Simulation summary

* Nb2Mo3 (100) [C2/m], film 13.0 angstroms in thickness: PET-OMat-S (machine-learned potential) surface energy per unit area 2.79 J/m2
* TlCl (001) [Fm-3m], film 16.3 angstroms in thickness: PBEsol (remark: doubtful: it includes the strain energy of another functional's geometry) surface energy per unit area 0.10 J/m2
* ThPd (001) [Pnma], film 8.7 angstroms in thickness: PET-MAD-S 1.6 (machine-learned potential) surface energy per unit area 1.43 J/m2
* RuNiSi2 (110) [P4/mmm], film 4.1 angstroms in thickness: PBEsol surface energy per unit area 1.37 J/m2
* awaruite (Ni3Fe), (111) surface plane, film 6.1 angstroms in thickness: PBEsol (remark: doubtful: it includes the strain energy of another functional's geometry) surface energy per unit area 2.38 J/m2
* WN (10-10) [P63mc], film 5.0 angstroms in thickness: PET-OMAD-S (machine-learned potential) surface energy per unit area 1.26 J/m2
* MgZn2Se3 [Imm2], (010) surface, 6.1 Å film: r2SCAN surface energy per unit area 0.45 J/m2
* LaB5C [P4mm], (110) surface, 11.8 Å film: PET-MAD-S 1.6 (machine-learned potential) surface energy per unit area 2.07 J/m2
* Ca3MnO4 (010) [C2/m], film 5.0 angstroms in thickness: PBE+U (remark: doubtful: it includes the strain energy of another functional's geometry) surface energy per unit area 1.80 J/m2
* tetragonal BaFe2As2 (100) [I4/mmm], film 9.8 angstroms in thickness: r²SCAN+rVV10 (remark: doubtful) surface energy per unit area 1.64 J/m2
* CaCdGeP2 (11-20) [P63mc], film 5.9 angstroms in thickness: MACE-MPA-0+D3(BJ) (machine-learned potential) surface energy per unit area 0.80 J/m2
* In3PAsSb (100) [Imm2], film 8.7 angstroms in thickness: PBE (remark: doubtful: it includes the strain energy of another functional's geometry) surface energy per unit area 0.41 J/m2
* Ga-I (010), film 11.5 angstroms in thickness: PBEsol surface energy per unit area 1.01 J/m2 [measured: Ga (Cmce): mean surface energy 0.77 J/m² (293 K)]
* rock-salt ScN [Fm-3m], (001) surface, 13.6 Å film: PBE surface energy per unit area 1.17 J/m2
* CdO (001) [Fm-3m], film 9.4 angstroms in thickness: r²SCAN+D3(BJ) (remark: doubtful: it includes the strain energy of another functional's geometry) surface energy per unit area 0.97 J/m2 [measured: CdO (Fm-3m): mean surface energy 0.5 J/m² (rough surface enthalpy from heat of dissolution of powder, heat of solution calorimetry)]
* In2GaAsP2 (010) [Cc], film 18.5 angstroms in thickness: PBEsol surface energy per unit area 0.68 J/m2